Formula  Space group  System  Functional  Result
CsNa3TiO4  P-1  -  r2SCAN  calculated least direct gap 4.33 eV
In3Sn4Te8  C2/m  -  r2SCAN+rVV10  electrons per atom (filled shells, Te 5s) 1.7; band centre from the Fermi level (filled shells, Te 5s) -11.37 eV; electrons per atom (filled shells, Te 5p) 4.3; band centre from the Fermi level (filled shells, Te 5p) -2.90 eV
LiNdTi2O6  Pmc21  -  r2SCAN  volume 11 Å³/atom
orthorhombic La<sub>2</sub>CuAlSe<sub>5</sub>  Cmc2<sub>1</sub>  -  r2SCAN+SOC  valence spin splitting 0.00 meV; valence spin splitting coefficient α 0.18 eV Å; conduction spin splitting 0.00 meV
rhombohedral Zr<sub>2</sub>WMn<sub>3</sub>  R-3m  -  r2SCAN  interband ε2 (3 eV) 19; interband ε2 (5 eV) 12
orthorhombic ordered HfGa<sub>0.75</sub>Al<sub>0.25</sub>  Pmm2  -  r2SCAN  reflectance (450 nm) 38 %; reflectance (550 nm) 43 %; reflectance (633 nm) 47 %; reflectance (650 nm) 49 %
orthorhombic TmPtGe  Pnma  -  r2SCAN  elastic constant (C44) 75.2 GPa; elastic constant (C55) 63.6 GPa; elastic constant (C66) 45.6 GPa
YZr5Zn6  Immm  -  r2SCAN  interband ε2 (0.5 eV) 30; interband ε2 (0.75 eV) 35; interband ε2 (1 eV) 29; interband ε2 (1.25 eV) 25; interband ε2 (1.5 eV) 26; interband ε2 (2 eV) 26
tetragonal CoMnCrO<sub>4</sub>  P4<sub>1</sub>22  -  HSE06  sizes of the largest moments within atomic spheres (Mn) 3.35 μB; sizes of the largest moments within atomic spheres (Co) 2.49 μB; sizes of the largest moments within atomic spheres (Cr) 2.44 μB
Zr2VPd  P4/mmm  -  r2SCAN  mean Bader basin volume (Zr) 16.6 Å³; mean Bader basin volume (V) 18.0 Å³; mean Bader basin volume (Pd) 23.1 Å³
tetragonal SrZnBiSb  I4/mmm  -  r2SCAN+rVV10  bulk modulus 42 GPa
cubic Tl<sub>4</sub>Mn<sub>3</sub>InF<sub>12</sub>  Im-3m  -  r2SCAN+U  field gradient Vzz (In) 0.00 ×10²¹ V/m²
CsCu3TiSe4  P21/m  -  HSE06  calculated least direct gap 2.44 eV; calculated band gap with spin-orbit coupling 2.12 eV
Ag2GaAl2  P-3m1  -  r2SCAN  electrons per atom (filled shells, Ag 4d) 9.8; band centre from the Fermi level (filled shells, Ag 4d) -5.68 eV; electrons per atom (filled shells, Ga 4s) 1.3; band centre from the Fermi level (filled shells, Ga 4s) -5.90 eV; electrons per atom (filled shells, Ga 4p) 2.2; band centre from the Fermi level (filled shells, Ga 4p) -4.00 eV
ZnF2  Cmce  -  r2SCAN+rVV10  hole density of states mass 6.6 m_e; effective density of valence states at 300 K 4.2e+20 per cm³; distance to the next valence band 0.00 eV
hexagonal Y<sub>3</sub>Mg<sub>3</sub>Cu<sub>2</sub>Ag  P-62m  -  r2SCAN  formation energy -0.2 eV/atom
Y3Sb5O12  I-43m  121Sb Mössbauer spectrum  r2SCAN  mean isomer shift against InSb -2.81 mm/s
monoclinic Pd<sub>8</sub>AuAs<sub>2</sub>  C2/m  -  r2SCAN  states at the Fermi level per eV per atom of its element (Pd 4d) 0.31; states at the Fermi level per eV per atom of its element (Au 5d) 0.18; states at the Fermi level per eV per atom of its element (As 4s) 0.076; states at the Fermi level per eV per atom of its element (As 4p) 0.47
cubic Ca<sub>4</sub>Al<sub>6</sub>PoO<sub>12</sub>  I-43m  -  r2SCAN  electron effective mass 0.38 m_e
monoclinic Zn<sub>2</sub>PdF<sub>8</sub>  C2/m  -  r2SCAN  nearest neighbours (Pd–F) 1.92 Å; nearest neighbours (Zn–F) 1.95 Å
rhombohedral RbCdAsO<sub>4</sub>  R-3  -  r2SCAN  energy above hull 0.0 meV/atom; cohesive energy 3.93 eV/atom; density 4.49 g/cm³
CaAuZn  Pnma  -  r2SCAN  nearest neighbours (Au–Zn) 2.65 Å; nearest neighbours (Ca–Au) 3.07 Å
orthorhombic Sc<sub>5</sub>Ni<sub>2</sub>  Ibam  -  r2SCAN  resistivity times mean free path along worst axis 38.2 ×10⁻¹⁶ Ω m²
triclinic NbHBr<sub>6</sub>  P-1  -  r2SCAN+rVV10  electron density of states mass 3.2 m_e; effective density of conduction states at 300 K 1.4e+20 per cm³; distance to the next conduction band 0.13 eV; hole mass 2.5 m_e; hole density of states mass 5.2 m_e; effective density of valence states at 300 K 2.9e+20 per cm³